{"compound": "Ga_Ni in a-Ni60Nb40", "system": "mean over sites", "method": "RPBE on r2SCAN geometries", "remark": "the same calculation in r2SCAN missed its lab check; a learned potential made the glass; only 2 sites gave a value; sites were chosen for an easy hop of the host's atom", "activation energy of the vacancy hop relative to that of Ni itself (difference in barriers minus vacancy binding) [eV]": -0.31}
{"compound": "the reaction Al(CH3CH(CH2)CH3)F* → AlF* + CH3CH(CH2)CH3* on Al/Ru-terminated RuAl(110)", "method": "RPBE//rev-vdW-DF2", "reaction barrier measured from the adsorbed reactant [eV]": 0.03}